Calculated properties

tetragonal Rh2H [P-4m2]; r2SCAN meta-GGA; calculated Eg 0.00 eV
tetragonal Fe8C [I4/mmm]; r2SCAN meta-GGA; calculated Eg 0.00 eV
AuSiAs [Cc]; HSE06 hybrid DFT; calculated Eg 0.68 eV
cubic perovskite CsMgF3; HSE06 hybrid DFT; calculated Eg 9.09 eV
orthorhombic IrPS [Pmn21]; r2SCAN meta-GGA; calculated Eg 1.51 eV
YCuS2 [P212121]; HSE06 hybrid DFT; calculated Eg 2.10 eV
monoclinic Cs3RhClF5 [C2/m]; HSE06 hybrid DFT; calculated Eg 4.24 eV
triclinic LiSb5S8 [P-1]; HSE06 hybrid DFT; calculated Eg 1.82 eV
monoclinic NaAlBrCl3 [Cm]; HSE06 hybrid DFT; calculated Eg 5.70 eV
hexagonal ZrBrCl [P-6m2]; HSE06 hybrid DFT; calculated Eg 1.03 eV
orthorhombic RbAuS [Cmcm]; HSE06 hybrid DFT; calculated Eg 2.92 eV
HfTiO4 [Pnc2]; HSE06 hybrid DFT; calculated Eg 4.87 eV; vs lab value: HfTiO4 (orthorhombic, Pbcn): optical gap = 3.42 eV (film, annealed, indirect allowed transition, XPS Hf:Ti 0.38:0.62, optical absorption)
V-phase Sc2AlSi2; r2SCAN meta-GGA; calculated Eg 0.00 eV
orthorhombic K2VO2N [Cmce]; HSE06 hybrid DFT; calculated Eg 2.85 eV
rhombohedral AgInP2Se6 [R3]; HSE06 hybrid DFT; calculated Eg 1.55 eV
cubic HeCs2PdI6 [Fm-3m]; HSE06 hybrid DFT; calculated Eg 1.07 eV
hexagonal YAlO3; HSE06 hybrid DFT; calculated Eg 5.35 eV
triclinic Zn2B2O5 [P-1]; DD-r2SCANH with spin-orbit coupling; calculated Eg 7.48 eV
orthorhombic TiGeTe4 [Cmc21]; HSE06 hybrid DFT; calculated Eg 0.73 eV
rhombohedral Zr3C2 [R-3c]; r2SCAN meta-GGA; calculated Eg 0.00 eV
trigonal SrCd2BrCl5 [P3m1]; HSE06 hybrid DFT; calculated Eg 4.42 eV
orthorhombic LuCuB4 [Cmmm]; r2SCAN meta-GGA; calculated Eg 0.00 eV
K2AgBi [Cmcm]; HSE06 hybrid DFT; calculated Eg 1.19 eV
orthorhombic LiAlS2 [Pna21]; GW (G0W0 from r2SCAN); calculated Eg 6.31 eV
trigonal ThBeAlSi2 [P3m1]; r2SCAN meta-GGA; calculated Eg 0.00 eV
CsSnIBr2 [Pmc21]; G0W0 with spin-orbit coupling; calculated Eg 1.91 eV; vs lab value: CsSnIBr2 (phase not stated): optical gap = 1.65 eV (Tauc plot)
monoclinic Tl2CuNbTe4 [C2]; r2SCAN+rVV10; calculated Eg 0.65 eV
triclinic CaGa2SbH2 [P1]; G0W0 with spin-orbit coupling; calculated Eg 1.12 eV
Be4TeO7 [F-43m]; HSE06 hybrid DFT; calculated Eg 3.67 eV
tetragonal CsCaHF2 [P4/mmm]; HSE06 hybrid DFT; calculated Eg 5.62 eV
rhombohedral Na4BaO3 [R-3m]; HSE06 hybrid DFT; calculated Eg 3.94 eV
orthorhombic CuGaS2 [Pmc21], no spin; HSE06 hybrid DFT; calculated Eg 1.88 eV; vs lab value: CuGaS2 (chalcopyrite, I-42d): band gap = 2.43 eV (direct)